DFT results

compound, symmetry, method, result
AgPdInO4, Imma, r²SCAN+SOC, VB spin splitting 0.00 meV; valence-band spin-splitting strength α_v 0.00 eV Å; energy separation of the spin-split conduction bands 0.00 meV; conduction-band spin-splitting coefficient α 0.00 eV Å
Pt₂TiCa, #123, r2SCAN, "ε″ (interband, 3 eV) 9.4; ε″ (interband, 5 eV) 11"
Sn₂Ni₄LaCa, #187, r2SCAN, perceptual lightness L* 74; redness (a*) -3; b* (CIELAB color) 4; C* value in CIELAB color space 5
FeMn₂CoN₄, #82, r2SCAN, stiffness matrix element C16 1.3 GPa
Al₂Os₂GdB, #123, r2SCAN, volume per atom 16.1 A^3/atom
C6H4BrNO3, P21/c, r²SCAN+rVV10, C–H nearest-neighbor distance 1.08 Å; O–N nearest-neighbor distance 1.24 Å; C–C nearest-neighbor distance 1.35 Å; C–O nearest-neighbor distance 1.35 Å; C–Br nearest-neighbor distance 1.84 Å
Fe2Co3, R-3m, r2SCAN, calculated energy band gap 0.00 eV
MoCuTeO₆, #113, r²SCAN+U+rVV10, magnetization M 0.11 Bohr magnetons per atom
C₁₈H₃₆N₈O₈S₂, #2, r²SCAN+rVV10, modulus of rigidity 10.3 GPa; elastic modulus (E) 26.8 GPa; Poisson ratio (ν) 0.31; volumetric mass density 1.51 g/cm^3; incompressibility K 14.8 GPa; Ranganathan–Ostoja-Starzewski anisotropy index 20
ordered Sr₀.₇₅Ca₀.₂₅, #123, r2SCAN, mean atoms-in-molecules (AIM) basin volume for Sr 48.1 Å³; mean atoms-in-molecules (AIM) basin volume for Ca 68.3 Å³
AcLi₂PO, #63, r2SCAN, formation energy relative to the convex hull 22 meV/atom; cohesive energy (E_coh) 4.45 eV atom⁻¹; volumetric mass density 5.96 g/cm^3; heat of formation with spin-orbit effects included -1.865 eV atom⁻¹
Pt₄Pd₃Mg₂, #12, r2SCAN, Pd 4d electron count per atom (filled states) 9.4; occupied Pd 4d band centre relative to E_F -2.74 eV; Pt 5d electron count per atom (filled states) 9.1; occupied Pt 5d band centre relative to E_F -2.98 eV